Crystal; Theory; Valence offset (film less substrate) [eV]; Conduction offset (film less substrate) [eV]
ScAl3C3(0001) (P6_3/mmc)/InGaO3(10-10) (P6_3/mmc) heterojunction, fit 2; r2SCAN+rVV10 with HSE06 band edges; 3.40; 0.830